Simulation summary

Calculations on wurtzite BeTe [P63mc] with GW (G0W0@PBEsol) yield a theoretical VBM–CBM gap of 2.96 eV. As measured, BeTe (F-43m) has a band gap of 2.8 eV.
With PBE+D3, we obtain for As4P3Cl3 [Pc] (+2.25% biaxial strain in the (001) plane, other dimensions held) a theoretical VBM–CBM gap of 0.67 eV.
With PBE, we obtain for GaAlAsSb [R3m] (+2% biaxial strain in the (0001) plane, other dimensions held) (remark: doubtful: the gap is so narrow that the bands may be crossed or inverted) a theoretical VBM–CBM gap of 0.14 eV.
With HSEsol, we obtain for InGaSe2 [P63mc] a theoretical VBM–CBM gap of 1.12 eV.
Calculations on 10H-ZnS [P63mc] (+1.5% biaxial strain in the (0001) plane, other dimensions held) with PBEsol yield a theoretical VBM–CBM gap of 1.94 eV. As measured, unstrained ZnS (phase not stated) has a band gap of 3.54 eV (300 K, direct).
Calculations on anatase-type SnO2 [I41/amd] with PBE yield a theoretical VBM–CBM gap of 0.78 eV. When SnO2 (tetragonal, P42/mnm) is measured, the band gap is 3.6 eV.
Calculations on BiNbO4 [Cmmm] with HSE06 yield a theoretical VBM–CBM gap of 2.25 eV. In the lab, BiNbO4 (phase not stated) shows a band gap of 3.5 eV.
Calculations on Ca2BiNbO6 [Pmm2] with revTPSS yield a theoretical VBM–CBM gap of 1.51 eV.
With PBE0@PBE, we obtain for LuGa2AlO6 [R3] a theoretical VBM–CBM gap of 5.82 eV.
With HSE06, we obtain for Sn2GeSiO8 [Cmm2] a theoretical VBM–CBM gap of 3.59 eV.
Calculations on antiperovskite Mn3AlC (constrained to the Mn3ZnC lattice) with PW91 yield a theoretical VBM–CBM gap of 0.00 eV.
With AM05, we obtain for TcN [P63/mmc] a theoretical VBM–CBM gap of 0.00 eV.
With HSE06@PBE, we obtain for Ga4AlP5 [Cm] (+2% biaxial strain in the (001) plane) a theoretical VBM–CBM gap of 2.04 eV.
Calculations on Ru3Ni [Pmmm] (at 5 GPa) with PBEsol yield a theoretical VBM–CBM gap of 0.00 eV.
Calculations on ZrSi2 [Fddd] with PBE yield a theoretical VBM–CBM gap of 0.00 eV. When ZrSi2 (Cmcm) is measured, the band gap is 0 eV (metallic, no gap).
Calculations on Cd2Hg2ZnTe5 [R3m] (-0.75% biaxial strain in the (0001) plane) with PBEsol (remark: doubtful: so small a gap may close between the k-points) yield a theoretical VBM–CBM gap of 0.03 eV.
With LDA, we obtain for W4S5Se3 [Pm] (biaxially strained by -1% in the (001) plane) a theoretical VBM–CBM gap of 0.83 eV.
Calculations on Hf3Zr2O10 [R-3m] (at 12 GPa) with PBE yield a theoretical VBM–CBM gap of 3.59 eV.
With r2SCAN, we obtain for PbSi4C3Ge2 [R3m] (P = 6 GPa) a theoretical VBM–CBM gap of 0.00 eV.
With HSE06, we obtain for Pb2Sn2Se3S [I4/mmm] a theoretical VBM–CBM gap of 0.00 eV.
With revPBE+D3(BJ), we obtain for CsRbI8 [Pc] (+1% biaxial strain in the (001) plane) a theoretical VBM–CBM gap of 1.71 eV.
With HSE06@PBE, we obtain for Y2InGaO6 [P-6m2] a theoretical VBM–CBM gap of 3.67 eV.
Calculations on BCT-ZnO with HSE06 yield a theoretical VBM–CBM gap of 2.53 eV. In the lab, ZnO (adamantine, P63mc) shows a band gap of 3.3 eV (300 K).
With PBE, we obtain for Ba3ZrTi2Se9 [P4mm] (+2.4% (100) biaxial strain, out-of-plane dimension fixed) a theoretical VBM–CBM gap of 0.00 eV.